First-principles data

Crystal & Method & Shortest bond from adsorbate Al to surface Ni [Å] & Shortest bond from adsorbate Al to surface Al [Å] & Shortest bond from adsorbate Cl to surface Al [Å] & Al-C bond length within the adsorbate [Å] & C-C bond length within the adsorbate [Å] & Longest Al-Cl bond length within the adsorbate [Å] \\
\hline
Al(CH$_{3}$CH(CH$_{2}$)CH$_{3}$)Cl$_{2}$ adsorbate on NiAl(110) with mixed Al/Ni termination & rev-vdW-DF2 & 2.37 & 3.09 & 2.46 & 1.98 & 1.53 & 2.31 \\